Simulation summary

[AM05] La2YScO6 [#156]: hole effective mass (harmonic mean over directions) = 3.950 mₑ
[PET-OMat-S (machine-learned potential)] Sc2TaNbN4 [#156], +2.4% biaxial strain in the (11-20) plane: strain-induced change in total energy = 19.56 meV per atom, ⟨σ_∥⟩ (tension positive) = 11.55 GPa
[PBEsol] B2 AuZn [Pm-3m]: N(E) within ~0.2 eV of E_F = 0.221 states/eV per atom, melting temperature = 837.5 K; vs measured: melting point = 760 °C
[CHGNet 0.3.0 (machine-learned potential)] V [Im-3m]: longitudinal acoustic velocity (polycrystalline average) = 5.967 km s⁻¹, transverse elastic wave velocity in the polycrystal = 2.735 km s⁻¹, Debye temperature from elastic wave velocities = 385.8 K; vs measured: longitudinal speed of sound = 6023 m/s (293 K), transverse speed of sound = 2774 m/s, or 2.774 km/s (293 K), Debye temperature = 382 K (bcc, calorimetric, purity above 99.99%, low-temperature specific heat)
[PBEsol] NiTa2O6 [P-1], +2% biaxial strain in the (001) plane: net spin moment = 0.22 Bohr magnetons per atom
[r2SCAN] alpha′-NaV2O5: highest spin moment of any atom = 0.582 Bohr magnetons
[PBE] Si3C5, sheet (remark: doubtful): valence band maximum below the vacuum level = 4.83 eV
[MS2] KNbSe3 [#160]: volume = 27.2 Å3/atom
[PBE] YAlO3 [#74], -2% biaxial strain in the (001) plane: electron effective mass = 0.80 mₑ
[LDA] La2Zn17 [#166]: N(E) within ~0.4 eV of E_F = 0.261 states/eV per atom
[rev-vdW-DF2] PbO [#31], +1.5% biaxial strain in the (010) plane, other dimensions held: strain-induced change in total energy = 1.490 meV per atom, ⟨σ_∥⟩ (tension positive) = 1.113 GPa
[PBEsol] SiGe [#51], at 1.5 GPa: maximum first-shell Si–neighbour separation r_max = 2.393 Å, ΔV/V = -1.741 %
[PBE] In4BP4As [#44]: heat of formation = 0.00 eV per atom
[PBE+D3(BJ)] VPt2Se6 [C2/m], -1.5% biaxial strain in the (001) plane: volume = 19.8 Å3/atom
[GLLB-SC] BAl3As4 [#38], -1.5% biaxial strain in the (100) plane: hole effective mass (harmonic mean over directions) = 0.298 mₑ
[PBEsol] NaAgHgO2 [#107], at 5 GPa (remark: doubtful): shortest center-to-vertex distance in the Hg coordination polyhedron = 1.994 Å, maximum first-shell Hg–neighbour separation r_max = 2.045 Å
[PBE] Hf2NiCu [#38], +0.5% biaxial strain in the (001) plane: N(E) within ~0.2 eV of E_F = 0.974 states/eV per atom, ⟨v_F⟩ = 2.216 10⁵ m/s, strain-induced change in total energy = 0.527 meV per atom, ⟨σ_∥⟩ (tension positive) = 0.962 GPa
[PBEsol] IrPtGe2 [#31], at 6 GPa: volume = 15.3 Å3/atom
[PBE] Ge2ZrTiO6 [Pmm2]: heat of formation = -2.27 eV per atom
[r2SCAN] RuCoAl2 [#225]: B_0 = 208 GPa
[SevenNet-0 (machine-learned potential)] CdZn5O6 [#146]: heat of formation = -1.39 eV per atom
[PBE] alpha-WC, -3% biaxial strain in the (0001) plane, other dimensions held (remark: without LO-TO splitting): highest Γ-point phonon frequency = 652 cm⁻¹
[PBE0@PBE] Cs2Au2Br3Cl3 [Fmm2], -1.2% biaxial strain in the (100) plane: calculated minimum direct energy gap = 1.792 eV
[PET-MAD-S 1.6 (machine-learned potential)] Ruddlesden-Popper Sr2ZrO4 [#139], +0.8% biaxial strain in the (001) plane: strain-induced change in total energy = 1.516 meV per atom, ⟨σ_∥⟩ (tension positive) = 1.928 GPa